Simulation summary

## initially bare W(110) after adding 14.2 O per nm², one impact of a neutral 15 eV Ar atom, incident along the normal, aimed at a point 0.1 Å from the middle of the widest gap between the top atoms, on a line that passes 1.47 Å from O 1.2 Å above the top and 1.59 Å from O 1.2 Å above the top, slab at 0 K, at the moment of the greatest force on the projectile
RPBE on r²SCAN geometries results
remark: not checked against measurements; one trajectory, not a mean
relative potential energy (reference: substrate at rest, projectile far from the surface): 11.74 eV